DFT results

At the CCSD(T)//ωB97X-D3(BJ) level, gaseous SiBr2 (name: dibromosilylene) (remark: not checked against measurements) shows an EA (vertical) of 1.17 eV, an adiabatic electron affinity (AEA) of 1.45 eV and a vertical detachment energy of the anion of 1.65 eV. According to B2GP-PLYP-D3(BJ)//ωB97X-D3(BJ), gaseous Ru(OAc) (name: (acetato)ruthenium) (remark: not checked against measurements; not a one-electron transition, so may not be a spectrum's first strong band) has an EA (vertical) of 0.89 eV and a vertical detachment energy of the anion of 1.27 eV. At the CCSD(T)//ωB97X-D3(BJ) level, gaseous RhI2 (name: rhodium diiodide) (remark: not checked against measurements; a ground state's spin is unsure; probably a little low, as the bonds to iodine come out too short) shows an EA (vertical) of 3.53 eV. According to B2GP-PLYP-D3(BJ)//ωB97X-D3(BJ), gaseous MoS3 (name: molybdenum trisulfide) (remark: not checked against measurements) has an EA (vertical) of 2.81 eV. According to ωB97M-V//ωB97X-D3(BJ), gaseous VO(OMe) (name: methoxooxovanadium) (remark: not checked against measurements) has an EA (vertical) of 1.03 eV, an adiabatic electron affinity (AEA) of 1.22 eV and a vertical detachment energy of the anion of 1.33 eV. At the ωB97M-V//ωB97X-D3(BJ) level, gaseous B(CF3) (name: (trifluoromethyl)boron) (remark: not checked against measurements) shows an EA (vertical) of 0.77 eV, an adiabatic electron affinity (AEA) of 1.01 eV and a vertical detachment energy of the anion of 1.18 eV. According to PBE0-D3(BJ)//ωB97X-D3(BJ), gaseous HfCl (name: hafnium monochloride) (remark: not checked against measurements; not a one-electron transition, so may not be a spectrum's first strong band) has an EA (vertical) of 0.52 eV. According to ωB97M-V//ωB97X-D3(BJ), gaseous LuBr (name: lutetium monobromide) (remark: not checked against measurements; includes a large, rough spin-orbit shift) has an EA (vertical) of 0.20 eV. According to ωB97M-V//ωB97X-D3(BJ), gaseous WH2 (name: tungsten dihydride) (remark: not checked against measurements; spin-contaminated) has an EA (vertical) of 0.70 eV. At the B2GP-PLYP-D3(BJ)//ωB97X-D3(BJ) level, gaseous [AlF3]2 (name: aluminium trifluoride dimer) (remark: not checked against measurements) shows an EA (vertical) of 0.05 eV, an adiabatic electron affinity (anion optimises to a rearranged structure) of 1.19 eV and a vertical detachment energy of the rearranged anion of 4.06 eV. According to CCSD(T)//ωB97X-D3(BJ), gaseous ReO2 (name: rhenium dioxide) (remark: not checked against measurements) has an EA (vertical) of 2.41 eV, an adiabatic electron affinity (AEA) of 2.47 eV and a vertical detachment energy of the anion of 2.47 eV. According to CCSD(T)//ωB97X-D3(BJ), gaseous SnI2 (name: tin diiodide) (remark: not checked against measurements; probably a little low, as the bonds to iodine come out too short) has an EA (vertical) of 1.62 eV and a vertical detachment energy of the anion of 1.90 eV. According to PBE0-D3(BJ)//ωB97X-D3(BJ), gaseous TaI4 (name: tantalum tetraiodide) (remark: not checked against measurements; probably a little low, as the bonds to iodine come out too short) has an EA (vertical) of 2.13 eV and a vertical detachment energy of the anion of 2.48 eV. At the CCSD(T)//ωB97X-D3(BJ) level, gaseous HfI(NMe2) (name: (dimethylamido)iodohafnium) (remark: not checked against measurements; probably a little low, as the bonds to iodine come out too short) shows an EA (vertical) of 0.52 eV. According to CCSD(T)//ωB97X-D3(BJ), gaseous TaI2 (name: tantalum diiodide) (remark: not checked against measurements; a ground state's spin is unsure; probably a little low, as the bonds to iodine come out too short) has an EA (vertical) of 1.78 eV and a vertical detachment energy of the anion of 1.87 eV. According to CCSD(T)//ωB97X-D3(BJ), gaseous HfCl3I (name: trichloroiodohafnium) (remark: not checked against measurements; probably a little low, as the bonds to iodine come out too short) has an EA (vertical) of 0.69 eV and a vertical detachment energy of the anion of 2.12 eV. According to r²SCAN-D4//ωB97X-D3(BJ), gaseous VBr (name: vanadium monobromide) (remark: not checked against measurements) has an EA (vertical) of 0.89 eV. At the ωB97M-V//ωB97X-D3(BJ) level, gaseous PdO (name: palladium monoxide) (remark: not checked against measurements; unsure, as CCSD(T) disagrees) shows an EA (vertical) of 1.40 eV, an adiabatic electron affinity (AEA) of 1.40 eV and a vertical detachment energy of the anion of 1.41 eV. According to B2GP-PLYP-D3(BJ)//ωB97X-D3(BJ), gaseous PtBr(CO) (name: bromo(carbonyl)platinum) (remark: not checked against measurements; includes a large, rough spin-orbit shift) has an EA (vertical) of 3.62 eV and an adiabatic electron affinity (AEA) of 3.83 eV. At the ωB97M-V//ωB97X-D3(BJ) level, gaseous HfI4 (name: hafnium tetraiodide) (remark: not checked against measurements; probably a little low, as the bonds to iodine come out too short) shows an EA (vertical) of 1.40 eV and a vertical detachment energy of the anion of 2.09 eV. According to ωB97M-V//ωB97X-D3(BJ), gaseous CrOCl (name: chlorooxochromium) (remark: not checked against measurements) has an EA (vertical) of 1.69 eV, an adiabatic electron affinity (AEA) of 1.95 eV and a vertical detachment energy of the anion of 2.18 eV. According to B2GP-PLYP-D3(BJ)//ωB97X-D3(BJ), gaseous Ta(NMe2) (name: (dimethylamido)tantalum) (remark: not checked against measurements; spin-contaminated) has an EA (vertical) of 0.01 eV, an adiabatic electron affinity (AEA) of 0.08 eV and a vertical detachment energy of the anion of 0.16 eV. According to PBE0-D3(BJ)//ωB97X-D3(BJ), gaseous Cu(O2CH) (name: (formato)copper) (remark: not checked against measurements) has an EA (vertical) of 0.98 eV, an adiabatic electron affinity (anion optimises to a rearranged structure) of 1.29 eV and a vertical detachment energy of the rearranged anion of 1.67 eV. According to r²SCAN-D4//ωB97X-D3(BJ), gaseous Co(MeCp) (name: (methylcyclopentadienyl)cobalt) (remark: not checked against measurements) has an EA (vertical) of 0.96 eV, an adiabatic electron affinity (AEA) of 0.98 eV and a vertical detachment energy of the anion of 1.09 eV.